{"compound": "bismuth nickel manganese oxide (Bi2NiMnO6)", "space_group": "P2_1/c, no. 14", "system": "(10-1) facet, a half-occupied layer of O termination above a half-occupied layer of O, O, Bi2NiMn, O, 2 O, 2 O and O, from the bulk band edges", "method": "r2SCAN+U", "electron affinity [eV]": 4.18}
{"compound": "Sm(NH2SO3)3·H2O", "space_group": "P-1, no. 2", "system": "(100) facet, a half-occupied layer of O termination above O, from the bulk band edges", "method": "HSE06", "remark": "4f levels left out", "electron affinity [eV]": 1.74}